Computed values

formula	space group	case	functional	work function [eV]
La$_{3}$Y$_{2}$(10$\bar{1}$1) slab	R$\bar{3}$m, no. 166	9.3 Å film	HSEsol	3.1
Zr$_{2}$ZnAl	-	(100) film, about 11 Å thick ({110} on the underlying tetragonal axes)	HSE12s	3.9